First-principles data

gamma-Si3N4 (Fd-3m), neutral N interstitial, 28-atom cell, Si-rich; PBE; defect formation energy: 8.07 eV
Zn3InGaO6 (R3m), Sn_In center, 1-in-4 replacement; r²SCAN; calculated widest gap near the Fermi level: 1.262 eV; calculated gap between filled and empty levels: 0.000 eV; vs experimental value: Zn3InGaO6 (amorphous): optical gap = 2.95 eV (298 K, nominal target composition, film Zn content differs, Tauc plot)
α-Bi2O3 (P21/c), (100) surface, 10.8 Å film; r2SCAN+rVV10 (remark: doubtful: it includes the strain energy of another functional's geometry); surface energy: 0.70 J/m2
AlB2As2P (P3m1); PBEsol; lattice constant a: 3.467 Å; lattice constant c: 17.93 Å
BaSrS3 (I41md); GW (G₀W₀@PBEsol); calculated band gap: 2.88 eV
ordered In0.375Ga0.375Al0.25N (Cm), Hg_Al center (site 1 of 2), 1-in-4 replacement; PBE; lattice constant a: 22.63 Å; lattice constant b: 3.354 Å; lattice constant c: 5.840 Å; mean distance from the doped site to its 4 nearest neighbours: 2.269 Å; change in volume per atom: 3.104 %
TaVO5 (Pmn21), (100) surface, 9.4 Å film; HSEsol; ionization energy: 7.70 eV
LiAgF2 (Pmn21), (100) surface, 7.8 Å film; PBEsol; electron affinity: 4.71 eV